According to r²SCAN, an In atom (bonded to 5 O at 2.06 to 2.23 Å) in amorphous InGaZnO_x (In/Ga/Zn molar ratio 2/1/1) (quenched, defect-free, sample ID 7) (remark: such values missed their lab check, which had only other elements; a learned potential made the glass) has a ¹¹⁵In NQCC (C_Q) of 155 MHz and an asymmetry ηQ of the quadrupole coupling tensor of 0.53.